Computed values

Crystal	Symmetry	Theory	V/N [Å³/atom]
orthorhombic Nb4CoRh3	Fmm2, No. 42	r²SCAN	15.3
hexagonal HfPtGe	P-62m, No. 189	r²SCAN	16.9
tetragonal ZrTi2C3	I4/mmm, No. 139	PET-OMat-S (machine-learned potential)	11.3
triclinic CaZrSiGeO7	P1, No. 1	PBEsol	13.0
monoclinic Cu2BeGeSe3Te	Cm, No. 8	r²SCAN	21.6
hexagonal ZrNiCuAl	P-6m2, No. 187	PBEsol	14.6
hexagonal Ca6Cu6As3PSb2	P-6, No. 174	PBEsol	18.9
orthorhombic La6AgAu3	Amm2, No. 38	r²SCAN+D3(BJ)-ATM	28.2